Computed values

Formula; Space group; Functional; Result
Ga2NI; P3m1; HSEsol; calculated bandgap 0.0 eV
rock-salt GaP; Fm-3m; MS2; "near-Fermi-level density of states (DOS, window half-width ≈ 0.2 eV) 0.522 states/eV per atom; average Fermi velocity 8.018 10⁵ m/s; ΔE relative to the ZB phase 422.9 meV per atom"